| compound | space group | case | theory | surface formation energy [J m⁻²] |
|---|---|---|---|---|
| zinkosite (ZnSO₄) | - | (100) face, outermost layer O, subsurface S and 3 O | r²SCAN | 0.8 |
| chalcopyrite GaAgS₂ | - | (102) face, outermost layer S, subsurface Ag₂Ga₂S₂ | r²SCAN | 0.5 |
| NbSiAs | P4/nmm, No. 129 | (101) face, outermost layer As, subsurface Si | r²SCAN | 1.9 |
| MoK₂O₃S | C2/m, No. 12 | (001) face, outermost layer S, subsurface O | r²SCAN | 0.2 |
| Ag₄Mg₆Ba | P6̄m2, No. 187 | (112̄0) face, outermost layer Mg₂Ag, subsurface BaMg₂Ag₂ | r²SCAN | 0.7 |
| Sn2O3 | R-3 | (0001) surface, ending in Sn over 3 O | r2SCAN+rVV10 | 0.1 |
| AlNi₂Dy₂ | Immm, No. 71 | (011) face, outermost layer Dy, subsurface Ni | r²SCAN | 1.4 |
| SnMgNd | I4/mmm, No. 139 | (101) face, outermost layer a half layer of Mg, subsurface Nd | r²SCAN | 1.2 |
| BiLa₂ | I4/mmm, No. 139 | (110) face, outermost layer a half layer of La, subsurface LaBi | r2SCAN+rVV10 | 0.9 |
| SnF₄ | I4₁/amd, No. 141 | (112) face, outermost layer F, subsurface F and Sn | r²SCAN | 0.2 |
| Sc2Nb | C2/m | (001) surface, ending in Sc over ScNb | r²SCAN | 1.7 |
| InGeTaS₅ | P1̄, No. 2 | (101) face, outermost layer 3 S, subsurface InS₂ | r²SCAN | 0.0 |